Compound, System, Functional, Remark, Result
amorphous 2:3:1 indium-gallium-zinc oxide, "Zn atom (bonded to 6 O; to 5 O without the defect; 2.17 Å from the defect) at interstitial H (charge -1; as a hydroxyl; nearest metals Zn at 2.2 Å, In at 2.4 Å, In at 2.6 Å, In at 2.8 Å and Ga at 3.3 Å)", DFT-r2SCAN, "such values missed their lab check; a learned potential made the glass; metals trap two of the electrons, and in HSE06 such forms are almost never as stable as charge +1", C_Q (e²qQ/h) of ⁶⁷Zn 3.9 MHz; EFG asymmetry parameter η 0.75
amorphous Ga-Zn oxide (Ga:Zn = 1:5), "Zn atom (bonded to 4 O; 3.51 Å from the defect) at an O vacancy (charge +2; the missing O was bonded to 4 Zn; nearest metals Zn at 2.1 Å, Zn at 2.6 Å, Zn at 2.7 Å, Zn at 2.8 Å and Zn at 3.4 Å)", LAK on r2SCAN geometries, such values missed their lab check; a learned potential made the glass, C_Q (e²qQ/h) of ⁶⁷Zn 12.4 MHz
amorphous 2:1:3 indium-gallium-zinc oxide, "Zn atom (bonded to 5 O; 3.52 Å from the defect) at interstitial H (charge +1; as a hydroxyl; nearest metals In at 2.4 Å, Zn at 2.4 Å, Zn at 2.5 Å, Zn at 2.6 Å and Zn at 2.7 Å)", LAK on r2SCAN geometries, such values missed their lab check; a learned potential made the glass, C_Q (e²qQ/h) of ⁶⁷Zn 15.8 MHz
a-In-Zn-O (cation ratio In:Zn = 1:2), "Zn atom (bonded to 5 O; to 4 O without the defect; 3.73 Å from the defect) at interstitial H (charge -1; as a hydroxyl; nearest metals Zn at 2.4 Å, Zn at 2.4 Å, Zn at 2.4 Å, Zn at 2.4 Å and In at 2.5 Å)", LAK on r2SCAN geometries, "such values missed their lab check; a learned potential made the glass; it may ionize in a larger cell; metals trap two of the electrons, and in HSE06 such forms are almost never as stable as charge +1", C_Q (e²qQ/h) of ⁶⁷Zn -21.8 MHz
amorphous In-Ga-Zn oxide (In:Ga:Zn = 1:3:6), "Zn atom (bonded to 4 O; 2.59 Å from the defect) at interstitial H (charge +1; as a hydroxyl; nearest metals Ga at 2.4 Å, Ga at 2.5 Å, Zn at 2.6 Å, Zn at 2.7 Å and Ga at 2.9 Å)", HSE06 on r2SCAN geometries, such values missed their lab check; a learned potential made the glass, C_Q (e²qQ/h) of ⁶⁷Zn -15.9 MHz
a-Ga-Zn-O (cation ratio Ga:Zn = 1:1), "Zn atom (neighbours O at 1.91, 2.00 and 2.12 Å; H at 1.58 Å; nearest metal Zn at 2.92 Å; 1.58 Å from the defect) at an O vacancy with one H 2.2 Å away (charge -1; as H on metal; the missing O was bonded to 1 Ga and 3 Zn; the metals nearest to the vacant site are Zn at 1.5 Å, Zn at 1.9 Å, Zn at 2.1 Å, Ga at 2.3 Å and Ga at 3.4 Å)", LAK on r2SCAN geometries, such values missed their lab check; a learned potential made the glass; the structure isn't a minimum in HSE06; metals trap two of the electrons, C_Q (e²qQ/h) of ⁶⁷Zn 27.6 MHz; EFG asymmetry parameter η 0.76
amorphous Ga-Zn oxide (Ga:Zn = 2:1), "Zn atom (bonded to 4 O; 3.31 Å from the defect) at interstitial H (charge -1; as a hydroxyl; nearest metals Ga at 2.4 Å, Zn at 2.5 Å, Ga at 2.7 Å, Zn at 2.8 Å and Ga at 2.9 Å)", DFT-r2SCAN, such values missed their lab check; a learned potential made the glass; metals trap two of the electrons; includes a lasting rearrangement of the glass, C_Q (e²qQ/h) of ⁶⁷Zn 13.6 MHz; EFG asymmetry parameter η 0.54
amorphous 5:1:6 indium-gallium-zinc oxide, "Zn atom (bonded to 4 O; 3.53 Å from the defect) at an O vacancy with one H 2.7 Å away (charge -1; as H on metal; the missing O was bonded to 2 In and 2 Zn; the metals nearest to the vacant site are In at 1.7 Å, Zn at 1.9 Å, In at 2.0 Å, Zn at 2.7 Å and Ga at 3.6 Å)", LAK on r2SCAN geometries, "such values missed their lab check; a learned potential made the glass; it may ionize in a larger cell; metals trap two of the electrons, and in HSE06 such forms are almost never as stable as charge +1; the sign means little, as η is near 1", C_Q (e²qQ/h) of ⁶⁷Zn 26.7 MHz